With MACE-MPA-0 (machine-learned potential), we obtain for LaYTi2O6 [I-42m] a softest optical mode frequency at q = 0 (negative if unstable) of -122.9 1/cm.
Experiment gives BAs (F-43m) a smallest direct gap of 4.12 eV (298 K, ellipsometry). Calculations on cubic BAs [F-43m] with GW (G0W0@PBE) yield a calculated smallest direct gap of 4.117 eV.